With PET-OMat-S (machine-learned potential), we obtain for Hf3NiSi4 (space group Pm) a formation energy per atom of -0.55 eV atom⁻¹.
With DFT (PBEsol), we obtain for Pt2PdNiSi4 (space group Pm) a formation energy per atom of -0.66 eV atom⁻¹.
Calculations on PbSnSTe (space group P4/mmm) with DFT (r2SCAN) yield a formation energy per atom of -0.38 eV atom⁻¹.
Calculations on MgGd3AlS7 (space group P63) with PBE+U yield a formation energy per atom of -2.04 eV atom⁻¹.
With DFT (PBE), we obtain for IrCu (space group P-6m2) a formation energy per atom of 0.13 eV atom⁻¹.
Calculations on WMoRu5Ir (space group Amm2) with PET-OMat-S (machine-learned potential) yield a formation energy per atom of -0.15 eV atom⁻¹.
With DFT (PBEsol), we obtain for SnZrS3 (space group R3m) a formation energy per atom of -1.02 eV atom⁻¹.
Calculations on Mg3Ni3VO8 (space group C2/m) with PBE+U yield a formation energy per atom of -2.21 eV atom⁻¹.